Compound & System & Theory & sum of IAO charges on the outer-shell water molecules [e] \\
\hline
aqueous [Ir(C3H4N2)(H2O)5]³⁺ ion & octahedral, singlet, ligand bound by 1 ring N, protonated at ring N; ligand, in any protonation state: pyrazole & ωB97M-V/SMD//B3LYP-D4 with 12 explicit outer waters & 0.84 \\
[Sn(C3H2O4)2]²⁻ in aqueous solution & seesaw, singlet, ligand bound by 4 carboxyl O; ligand, in any protonation state: malonate & ωB97M-V/SMD//B3LYP-D4 with 12 explicit outer waters & -0.53 \\
aqueous [Al(C9H6NO)(H2O)4]²⁺ & octahedral, singlet, ligand bound by 1 phenolic O and 1 ring N; ligand, in any protonation state: 8-hydroxyquinolinate & ωB97M-V/SMD//B3LYP-D4 with 12 explicit outer waters & 0.62 \\